Calculated properties

- Hf (space group P63/mmc), Cr migration by the interstitial mechanism: PBEsol on r2SCAN geometries (remark: the same calculation in r2SCAN missed its lab check) E_saddle,max − E_sub 1.40 eV
- W (space group Pm-3n), Pd hopping between interstitial positions: PBEsol on r2SCAN geometries (remark: the same calculation in r2SCAN missed its lab check) E_saddle,max − E_sub 7.29 eV
- Ta (space group Im-3m), Be hopping between interstitial positions: r2SCAN (remark: this method missed its lab check) E_saddle,max − E_sub 1.76 eV